Simulation summary

tetragonal BeAg2SiSe4 (I-4, No. 82), carriers: holes by HSE06 without spin-orbit coupling, at 300 K -> hole density-of-states effective mass (HSE06, no SOC) 1.33 m₀
orthorhombic Be3MgTe4 (Pmn2_1, No. 31), carriers: holes by HSE06 without spin-orbit coupling, at 300 K -> hole density-of-states effective mass (HSE06, no SOC) 0.76 m₀